compound  space group  functional  remark  enthalpy of formation [eV/atom]  observed
monoclinic ordered Sr1.5Ca0.5NiO3  #8  PBE+U  -  -2.36  -
tetragonal BaMnPb2  #139  PET-OMat-S (machine-learned potential)  not the ground state  -0.08  -
orthorhombic ordered Sn0.5Si0.5O2  #51  PBE  -  -1.95  -
rhombohedral CuIn  #166  PBE+D3(BJ)  -  0.20  -
monoclinic ordered Al0.5In0.5GaO3  #8  SevenNet-l3i5 (machine-learned potential)  -  -1.98  -
orthorhombic AuCuSn8  #21  r2SCAN  -  0.08  -
orthorhombic Zn3SiTe  #47  WC  doubtful: it includes the strain energy of another functional's geometry  0.22  -
orthorhombic GdScSb4  #38  PBE  -  -0.61  -
hexagonal Cu3Al  #194  LDA  doubtful: it includes the strain energy of another functional's geometry  -0.22  Cu3Al (phase not stated): formation enthalpy -16.8 kcal/mol (298 K)
trigonal ordered MoSSe0.25Te0.75  #156  revPBE  doubtful: it includes the strain energy of another functional's geometry  -0.51  -
rhombohedral TaNb2MoC3  #160  MACE-MPA-0 (machine-learned potential)  -  -0.48  -
orthorhombic PbZnO2  #51  rev-vdW-DF2  -  -1.19  -
NaLuTi2O6  Amm2  MACE-MPA-0 (machine-learned potential)  -  -3.11  -
Hf2TiS6  C2/m  rev-vdW-DF2  -  -1.63  -
IrNi2Si6  P-3m1  rVV10  -  -0.28  -
monoclinic Ag2Ti7Mn2O19  #12  PBE+U  -  -2.79  -